Simulation summary

LAK on r2SCAN geometries gives an In atom (bonded to 6 O at 2.12 to 2.47 Å) in low-density a-InGaZnO4 (ρ = 5.53 g/cm³) (defect-free, quenched sample 6) (remark: such values missed their lab check, which had only other elements; a learned potential made the glass) a nuclear quadrupole interaction constant C_Q(¹¹⁵In) of 128 MHz.